When orthorhombic Ca2FeGaO5 in Ima2, no. 46 is calculated with r2SCAN+U, the formation energy is -2.6 eV/atom.
We ran DFT-r2SCAN on orthorhombic ScRu2C2 in Pbcm, no. 57 and found that its formation energy is 0.0 eV/atom.
We ran DFT-r2SCAN on rhombohedral Cs2Li5Zn2Cl11 in R3, no. 146 and found that its formation energy is -1.9 eV/atom.
When C1b MgAgAs is calculated with DFT-PBE, the formation energy is -0.3 eV/atom.
We ran DFT-r2SCAN on monoclinic LiLu2RuO6 in P21/c, no. 14 and found that its formation energy is -2.7 eV/atom.
We ran r2SCAN+U+rVV10 on WMoCl6 in R32 and found that its formation energy is -1.2 eV/atom.
When orthorhombic Ti3CO2 in Immm, no. 71 is calculated with DFT-PBE, the formation energy is -2.0 eV/atom.
When monoclinic RbOsCl6 in C2/c, no. 15 is calculated with r2SCAN+rVV10, the formation energy is -1.2 eV/atom.
When orthorhombic Sr7P2N8 in Cmce, no. 64 is calculated with DFT-r2SCAN, the formation energy is -0.9 eV/atom.
We ran DFT-PBE on Li2AlB in F-43m and found that its formation energy is 0.1 eV/atom.
When EuB2O3F2 in P321 is calculated with DFT-r2SCAN, the formation energy is -3.1 eV/atom.
We ran DFT-r2SCAN on orthorhombic U2CuGa3 in Pmm2, no. 25 and found that its formation energy is -0.2 eV/atom.
We ran r2SCAN+rVV10 on monoclinic TlLaHf2S6 in P21/m, no. 11 and found that its formation energy is -1.8 eV/atom.
When monoclinic Zn2P2S6 in C2/m, no. 12 is calculated with DFT-PBEsol, the formation energy is -0.4 eV/atom.
When monoclinic SrNiO3 in C2/m, no. 12 is calculated with r2SCAN+U, the formation energy is -1.9 eV/atom.
When hexagonal Sc3NiPd2Ga3 in P-62m, no. 189 is calculated with DFT-r2SCAN, the formation energy is -0.8 eV/atom.